First-principles data

1. ZnGaInO₄ in P2/m, monoclinic, gold substitutional on gallium, Ga/Zn row ordering, q = -1, S = 1/2, near-Cs symmetry: DD-PBE0 on HSE06 geometries summed spin population Σρ(Au) 0.54 electrons, summed spin population Σρ(Ga) 0.00 electrons, summed spin population Σρ(In) 0.00 electrons, summed spin population Σρ(O) 0.46 electrons, summed spin population Σρ(Zn) 0.00 electrons